Simulation summary

Task: estimate the r2SCAN ΔSCF on r2SCAN+rVV10 geometries result for a surface Si atom (bonded to 3 Si, and to Cl of the adsorbate; 1.6 Å below the adsorbate-free surface's top heavy atom) beside reacted SiHCl3 (split into Cl2H2OSi (with OH from the slab, with no bond to the surface) and Cl (on Si)) on Si(100)-(2×1), with one OH and one H on each dimer, and every OH on the same side of the row (coverage 0.85 per nm²) (remark: its lab check passed, but had no case like this; other products may be lower).
Answer: Si 2p3/2 core-electron binding energy (CEBE) from the adsorbate-free substrate's vacuum level on a scale anchored to one measured line 104.61 eV, ΔBE(Si 2p3/2) vs. the substrate peak 1.04 eV, initial-state contribution to the substrate-referenced silicon 2p3/2 binding-energy shift 0.81 eV and final-state contribution to the Si 2p3/2 core-level shift relative to the substrate peak 0.23 eV

Q: What does RPBE ΔSCF on r2SCAN+rVV10 geometries give for a surface Si atom (bonded to 4 Ni and Si, and to C of the adsorbate; 0.2 Å above the adsorbate-free surface's top heavy atom) beside reacted ZnEt2 (split into C2H5Zn (on Ni and Si) and C2H5 (on Si)) on clean NiSi(010) (Pnma setting, b the shortest axis) (adsorbate coverage of 0.44 per nm²) (remark: its lab check passed, but had no case like this; the thin slab distorts; the surface is metastable, as it has a lower form; other products may be lower)?
A: The Fermi-referenced Si 2p3/2 XPS binding energy calibrated to a single measured peak is 99.27 eV and the ΔBE(Si 2p3/2) vs. the substrate peak is -0.41 eV.

Q: What does r2SCAN ΔSCF on r2SCAN+rVV10 geometries give for a Si atom (in C2H7Si; bonded to H and 2 C, and to O of the surface) of the adsorbed product of the step O-SiMe2(NMe2)* → O-SiHMe2* + MeN=CH2 (earlier: SiMe2(NMe2)2 binds at O-H and loses NMe2 as HNMe2) on SiO<sub>2</sub>(101) (α-cristobalite, single SiOH: 4.9 nm⁻²) (adsorbate coverage of 0.61 per nm²) (remark: its lab check passed, but had no case like this; the product may have lower forms)?
A: The Si 2p3/2 core-electron binding energy (CEBE) from the adsorbate-free substrate's vacuum level on a scale anchored to one measured line is 106.79 eV, the ΔBE(Si 2p3/2) vs. the substrate peak is -1.85 eV, the initial-state contribution to the substrate-referenced silicon 2p3/2 binding-energy shift is -1.70 eV and the final-state contribution to the Si 2p3/2 core-level shift relative to the substrate peak is -0.15 eV.

Task: estimate the RPBE ΔSCF on r2SCAN+rVV10 geometries result for a surface Si atom (bonded to 3 Co and 2 Si, and to O of the adsorbate; level with the adsorbate-free surface's top heavy atom; one of 2 alike) beside intact adsorbed SO2 on bare CoSi<sub>2</sub>(111) slab whose topmost trilayer is Si–Co–Si (adsorbate coverage of 0.91 per nm²) (remark: its lab check passed, but had no case like this).
Answer: Fermi-referenced Si 2p3/2 XPS binding energy calibrated to a single measured peak 99.79 eV and ΔBE(Si 2p3/2) vs. the substrate peak 0.29 eV

Q: What does PBEsol ΔSCF on r2SCAN+rVV10 geometries give for a surface Si atom (bonded to Si and 2 Ge, and to O of the adsorbate; level with the adsorbate-free surface's top heavy atom) beside reacted benzaldehyde (turned into C7H7O (with H from the slab, on Si)) on (2×1)-reconstructed Si<sub>0.5</sub>Ge<sub>0.5</sub>(100) with each dimer atom capped by a single H (adsorbate coverage of 0.82 per nm²) (remark: its lab check passed, but had no case like this; one random arrangement of the alloy; other products may be lower)?
A: The Si 2p3/2 core-electron binding energy (CEBE) from the adsorbate-free substrate's vacuum level on a scale anchored to one measured line is 104.83 eV and the ΔBE(Si 2p3/2) vs. the substrate peak is 0.75 eV.

Task: estimate the r2SCAN ΔSCF on r2SCAN+rVV10 geometries result for a Si atom (in H5Si2; bonded to 3 H and Si) of reacted Si2H6 (split into H5Si2 (on O) and H (on Al)) on clean α-Al<sub>2</sub>O<sub>3</sub>(0001) surface (adsorbate coverage of 0.73 per nm²) (remark: its lab check passed, but had no case like this; other products may be lower).
Answer: Si 2p3/2 core-electron binding energy (CEBE) from the adsorbate-free substrate's vacuum level on a scale anchored to one measured line 106.23 eV

Task: estimate the r2SCAN ΔSCF on r2SCAN+rVV10 geometries result for a Si atom (in C6H18N3Si; bonded to 3 N, and to O of the surface) of reacted SiH(NMe2)3 (split into C6H18N3Si (on O and Zn) and H (on Ga)) on bare a-InGaZnO<sub>4</sub> surface (adsorbate coverage of 0.86 per nm²) (remark: its lab check passed, but had no case like this; one small patch, and a learned potential made the glass; other products may be lower).
Answer: Si 2p3/2 core-electron binding energy (CEBE) from the adsorbate-free substrate's vacuum level on a scale anchored to one measured line 107.48 eV

Task: estimate the r2SCAN ΔSCF on r2SCAN+rVV10 geometries result for a surface Si atom (bonded to 3 N, and to C of the adsorbate; 0.1 Å below the adsorbate-free surface's top heavy atom) beside reacted SiMe3Cl (split into C3H8Si (on N and Si), H (on N) and Cl (on Si)) on bare (0001) face of beta-Si<sub>3</sub>N<sub>4</sub> (adsorbate coverage of 0.67 per nm²) (remark: its lab check passed, but had no case like this; the surface is metastable, as it has a lower form; other products may be lower).
Answer: Si 2p3/2 core-electron binding energy (CEBE) from the adsorbate-free substrate's vacuum level on a scale anchored to one measured line 106.09 eV, ΔBE(Si 2p3/2) vs. the substrate peak -0.72 eV, initial-state contribution to the substrate-referenced silicon 2p3/2 binding-energy shift -0.71 eV and final-state contribution to the Si 2p3/2 core-level shift relative to the substrate peak -0.01 eV

Task: estimate the PBEsol ΔSCF on r2SCAN+rVV10 geometries result for a Si atom (bonded to H and 3 N) of intact adsorbed SiH(NMe2)3 on bare RuAl(110) (coverage 1.00 per nm²) (remark: its lab check passed, but had no case like this; at best metastable, as a reacted form is lower; the hole is probably overscreened in this small cell).
Answer: Fermi-referenced Si 2p3/2 XPS binding energy calibrated to a single measured peak 101.79 eV

Task: estimate the PBEsol ΔSCF on r2SCAN+rVV10 geometries result for a Si atom (bonded to 3 H and N, and to 2 O of the surface) of intact adsorbed trisilylamine on hydroxylated m-HfO<sub>2</sub>(-111) with terminal and bridging OH coverages of 2.3 and 2.3 nm⁻² (adsorbate coverage of 0.76 per nm²) (remark: its lab check passed, but had no case like this).
Answer: Si 2p3/2 core-electron binding energy (CEBE) from the adsorbate-free substrate's vacuum level on a scale anchored to one measured line 105.77 eV

Q: What does r2SCAN ΔSCF on r2SCAN+rVV10 geometries give for a Si atom (in C6H15O3Si; bonded to 3 O, and to W of the surface) of reacted Si(OEt)4 (split into C6H15O3Si (on W) and C2H5O (on W)) on bare W(110) (coverage 0.88 per nm²) (remark: its lab check passed, but had no case like this; other products may be lower)?
A: The Fermi-referenced Si 2p3/2 XPS binding energy calibrated to a single measured peak is 101.07 eV.

Q: What does RPBE ΔSCF on r2SCAN+rVV10 geometries give for a Si atom (bonded to 2 H and 2 I, and to O of the surface) of intact adsorbed SiH2I2 on (2×2) phase of fcc-site O on Ir(111) at 1/4 ML coverage (adsorbate coverage of 0.98 per nm²) (remark: its lab check passed, but had no case like this; at best metastable, as a reacted form is lower)?
A: The Fermi-referenced Si 2p3/2 XPS binding energy calibrated to a single measured peak is 100.55 eV.